ZnGaInO₄, lattice O atom given an initial recoil energy, layered, Ga/Zn-ordered structure, axes b < a < c, bonded to 2 Ga and 2 Zn, 182-atom cell at 0 K, kicked along [1 -0.3 -0.75], 42° from pointing at a bonded neighbour, on a line that passes 0.3 Å from the O atom 2.6 Å ahead, one trajectory after a recoil of 24.8 eV by r2SCAN molecular dynamics (remark: may be off, as a trajectory didn't conserve energy well; may depend on the k-points and the cell's size) => potential energy over the perfect crystal's (at 2.6 fs) 1.51 eV, potential energy over the perfect crystal's (at 3.91 fs) 3.47 eV, potential energy over the perfect crystal's (at 5.93 fs) 7.46 eV, potential energy over the perfect crystal's (at 8.1 fs) 10.53 eV, potential energy over the perfect crystal's (at 12.36 fs) 10.79 eV, potential energy over the perfect crystal's (at 18.45 fs) 8.66 eV
Sb₂Te₃, lattice Te atom given an initial recoil energy, tetradymite structure, bonded to 3 Sb, 140-atom cell at 0 K, at r2SCAN+rVV10's lattice, kicked about 3° off [11-20], 42° from pointing at a bonded neighbour, on a line that passes 0.2 Å from the Te atom 4.3 Å ahead, one trajectory after a recoil of 8.29 eV by r2SCAN molecular dynamics => potential energy over the perfect crystal's (at 77.48 fs) 4.40 eV, potential energy over the perfect crystal's (at 120.87 fs) 5.20 eV, potential energy over the perfect crystal's (at 180.87 fs) 5.90 eV, potential energy over the perfect crystal's (at 263.37 fs) 5.95 eV, potential energy over the perfect crystal's (at 390.87 fs) 5.52 eV